Simulation summary

BaSrCuO3 [Pmmn] (2 + 2 superlattice) was studied in DFT-PBEsol (remark: doubtful), where its highest spin magnetic moment among all atomic sites equals 0.105 μB.

MgMnMo2O8 [P-1] (2 + 2 superlattice) was studied in SCAN+rVV10 (remark: not the ground state), where its highest spin magnetic moment among all atomic sites equals 4.363 μB.

Within DFT-PBEsol, Co3Ge2RuSi2Y2 [Pm, monoclinic] (periodic 2/2 multilayer) (remark: doubtful) is found to have a highest spin magnetic moment among all atomic sites of 0.262 μB.

UOTe [P4/nmm] was studied in PBEsol+SOC, where its highest spin magnetic moment among all atomic sites equals 1.587 μB and its maximum absolute m_orb over all atomic sites equals 2.007 μB. In the lab, UOTe (P4/nmm) shows an ordered moment of 2 μB (PbFCl type, for U).

Within DFT-HSE06, KDyO2 [R-3m] is found to have a highest spin magnetic moment among all atomic sites of 4.878 μB.

Mn3RhTi2Zr2 [P4mm, tetragonal] (periodic 2/2 multilayer) was studied in DFT (LDA) (remark: doubtful: the result may owe much to the strain of another method's geometry), where its highest spin magnetic moment among all atomic sites equals 2.366 μB.

LiSmTe2 [R-3m] was studied in DFT-HSE06, where its highest spin magnetic moment among all atomic sites equals 5.020 μB.

Within DFT-r2SCAN, MgMnSe2 [P4/mmm] (1 + 1 superlattice) (remark: not the ground state) is found to have a highest spin magnetic moment among all atomic sites of 4.629 μB.

Ag2AlCl6FeI2 [P1, triclinic] (periodic 1/1 multilayer) was studied in DFT-r2SCAN, where its highest spin magnetic moment among all atomic sites equals 3.827 μB.

Within DFT-PBEsol, Mo2Ni3Pt3 [R-3m] (1 + 1 superlattice) (remark: doubtful) is found to have a highest spin magnetic moment among all atomic sites of 0.701 μB.

Within LC-ωPBE, GdKSSe [P2/m, monoclinic] is found to have a highest spin magnetic moment among all atomic sites of 6.991 μB.

BaCu2EuF2Se2 [P4mm, tetragonal] (periodic 1/1 multilayer) was studied in MS-PBEl, where its highest spin magnetic moment among all atomic sites equals 6.640 μB.

Within DFT-r2SCAN, gadolinium(III) arsenate [I4_1/amd, tetragonal] is found to have a highest spin magnetic moment among all atomic sites of 6.755 μB.

Within SCAN, CuMnNaSe2 [P3m1, trigonal] is found to have a highest spin magnetic moment among all atomic sites of 4.276 μB.

Within DFT-r2SCAN, Ca2VO3 [P-3m1] (remark: not the ground state) is found to have a highest spin magnetic moment among all atomic sites of 2.388 μB.

Within DFT-HSE06, La2AlFeO6 [R-3m] (2 + 2 superlattice) is found to have a highest spin magnetic moment among all atomic sites of 4.214 μB.